DFT results

[PBEsol] WMoCuPt (space group Pmmm): shear sound speed (polycrystalline) = 2.519 km s⁻¹, elastic-constant Debye temperature TD = 346.8 K
[PBEsol] MnRu₂Al (space group R3̄m): formation energy from the elements = -0.37 eV/atom
[r2SCAN] Ba₂MgCd₃Ge₄ (space group C222): lattice parameter a = 6.637 Å, lattice constant b = 11.31 Å, lattice constant c = 6.645 Å, crystallographic density Dx = 6.173 g/cm³, mean NN distance = 2.857 Å, shortest Mg nearest-neighbour distance = 2.765 Å
[r2SCAN] Y₂C (space group P3̄m1): formation energy from the elements = -0.44 eV/atom
[r2SCAN] SrAsH (space group P21/m), +1.6% biaxial strain in the (010) plane: calculated Eg = 0.89 eV
[HSE06] Gd₂Si₂O₇ (space group C2/m), biaxially strained by +1.5% in the (100) plane, cell otherwise fixed: calculated Eg = 6.21 eV
[r2SCAN+D4] ZnO, -0.75% biaxial strain parallel to (101̄0): calculated Eg = 1.25 eV [observed: unstrained ZnO (wurtzite, P63mc): band gap = 3.4 eV (300 K)]
[r2SCAN] Ba₂InO₃F (space group P4/nmm), -2% biaxial strain parallel to (001): lattice parameter a = 4.094 Å, lattice constant c = 14.20 Å, crystallographic density Dx = 6.369 g/cm³, mean NN distance = 2.339 Å, shortest F nearest-neighbour distance = 2.720 Å, distance from F to its farthest first-shell neighbor = 3.152 Å